ScSbS3 (P2_1/m) / DFT-HSE06 / calculated direct band gap: 1.81 eV / calculated electronic band gap E_g with SOC included: 1.44 eV / density: 3.46 g/cm³ / decomposition energy (negative if stable): 42 meV/atom